Crystal  Space group  Method  Result
KBeCrS3  Cmcm  r2SCAN  m$_{e}$*[001] 0.36 m0; effective electron mass in the a direction 4.8 m0
Ni$_{2}$MgLa$_{2}$  Cmmm  r2SCAN  N(E$_{F}$) 0.77 per eV per atom